Calculated properties

| Compound | System | Theory | ²⁷Al nuclear quadrupole coupling constant (NQCC) [MHz] | net spin within the atom's Voronoi cell [electrons] |
|---|---|---|---|---|
| w-aluminium nitride | complex of a substitutional magnesium impurity at the aluminum site and a substitutional carbon impurity at the nitrogen site (MgAl–CN), charge -1, spin 1/2, about C3v symmetry, nucleus: Al with 4 N at 1.90 to 1.93 Å, 2.82 Å from the atom with the most spin | PBEsol on HSE06 geometries | 3.89 | 0.006 |